ordered Ge0.5SiSn0.5C (space group I-4m2) by DFT-PBEsol → K_0 126 GPa
GaAlP2 (space group P3m1), (11-20) surface, 9.7 Å film by DFT-PBEsol → electron affinity (EA) 3.96 eV
NiGe (space group R-3m), (11-20) surface, 9.8 Å film by PW91 → density of states N(E) averaged over approximately E_F ± 0.2 eV 0.581 states/eV per atom
antimony selenoiodide (space group Pnma), tellurium on the iodine site (TeI), substituted fraction x = 1/8 by r2SCAN+D4 → net μ_spin per cell 1 μB, largest single-site spin moment (m_max) 0.393 μB
Hf2CN (space group P4/mmm) by DFT-PBE → density of states N(E) averaged over approximately E_F ± 0.2 eV 0.212 states/eV per atom, average electron speed at the Fermi level 9.270 10⁵ m/s
PtCuSn2, (10-10)-cut slab, thickness ≈ 11 Å, Ge substituted for the outermost Sn by DFT (LDA) → electron work function 4.82 eV
IrRuSe4 (space group P21/c) by DFT (LDA) (remark: doubtful) → density of states N(E) averaged over approximately E_F ± 0.4 eV 0.475 states/eV per atom
iron diboride(100) surface (space group Pnma), t_film = 9.6 Å by DFT-PBEsol → electron work function 5.35 eV
chalcopyrite silver gallium telluride by DFT (LDA) → K_0 55 GPa [measured: bulk modulus 35.7 GPa (chalcopyrite)]
ordered Sn0.5Ge0.5PbSe2 (space group P4/mmm) by optB88-vdW → heat of formation -0.52 eV/atom
PtIrGeSi(100) surface (space group Pmn21), t_film = 5.4 Å by PET-OMAD-S (machine-learned potential) → surface energy σ 1.81 J m-2
Ti4PdPt3Si4 (space group P-43m) by AM05 → m_h* (harmonic average over directions) 0.778 m0
Ni2AsBi (space group P-6m2), (11-20) surface, 5.7 Å film by DFT-PBE → calculated E_g 0.00 eV
ordered GaSe0.5S0.5, free-standing 2D crystal by DFT-HSE06 → ionization energy 6.44 eV
GeSiN2O(010) surface (space group Cm), t_film = 7.5 Å by DFT-PBE → ionization energy 6.49 eV
cubic double perovskite cesium silver indium bromide by DFT-PBEsol → volume 32.5 Å3/atom